Fe4GaAl3 (Pmmm)
functional: r²SCAN
formation energy: -0.22 eV per atom

Cs4SnF3 (I-43m)
functional: r²SCAN
formation energy: -2.20 eV per atom

Ba1 Co2 Ni3 O10 (C2/m)
functional: r2SCAN+U+rVV10
formation energy: -1.23 eV per atom

La1 Pd6 S8 Th1 (Pm3̄)
functional: PBEsol
formation energy: -1.05 eV per atom